{"formula": "Rh thermal ALD on Rh(100) with CpRh(cod) as precursor and N2H4 as co-reactant", "case": "doses: 10 Pa for 2 s then 100 Pa for 10 s, with 5 s purges, cod: 1,5-cyclooctadiene", "xc": "a mean-field microkinetic model on RPBE//rev-vdW-DF2 (worse than guessing on published processes)", "remark": "this model missed its lab check; the model has no sink for the precursor's carbon, so any that stays limits growth; no growth of Rh; that may be false, as this functional puts deposition too far uphill", "net per-cycle Rh growth at 100 °C [atoms/nm²]": 0.00, "net per-cycle Rh growth at 200 °C [atoms/nm²]": 0.00, "net per-cycle Rh growth at 300 °C [atoms/nm²]": 0.00, "net per-cycle Rh growth at 400 °C [atoms/nm²]": 0.00}